Computed values

Formula & System & Method & Remark & Result \\
\hline
H interstitial near the amorphous SiO2/amorphous InGaZnO4 interface & depth of 4.0 Å in amorphous InGaZnO4 from interface 2, 1 O neighbor(s) in charge state +1, 1 Ga neighbor(s) in charge state -1 & TASK & one site in one model; one charge is only metastable; the glass itself may hold the carrier; its depth differs with its charge; the same calculation in HSE06 missed its lab check & (+1/-1) charge transition level above the a-InGaZnO4 VBM 2.82 eV \\
vacant O site near the boundary between non-crystalline Al2O3 and non-crystalline InGaZnO4 & site in the amorphous InGaZnO4 film, 6.6 Å off interface 2, bonds to 2 gallium, 1 indium and 1 zinc & TASK & one site in one model; a metastable level in HSE06; the glass itself may hold the carrier; includes a wider rearrangement of the stack; not converged with the cell's size; a lower structure may be missing; the same calculation in HSE06 missed its lab check & (+2/+1) charge transition level above the a-InGaZnO4 VBM 2.42 eV \\